Computed values

Compound; Case; Functional; Hf-F distance at the transition state (a bond that the reaction forms) [Å]; N-H distance at the transition state (a bond that the reaction forms) [Å]; Scissile F–H bond length in the transition structure [Å]
β-Si3N4(0001) with NH2 and NH coverages of 6.0 and 6.0 nm⁻²; "etch step (*N)2(*NH)HfF + HF(g) → (*N)2HfF2···*NH2 (HF adding across the Hf-N back bond (to *NH); Hf in place of the reacting Si atom; the site also has a dative bond to *NH), 1.50 nm² surface cell"; r2SCAN+rVV10; 2.78; 1.99; 0.94